Compound; Space group; Functional; Remark; top zone-centre optical mode [cm⁻¹]
AgSbSn2; P4/mmm; WC; "doubtful: differences from other cells or methods may come from unequal k-meshes, smearings or other settings; without LO-TO splitting"; 117
rhombohedral HfTeCl2; R3m, rhombohedral; rev-vdW-DF2; without LO-TO splitting; 330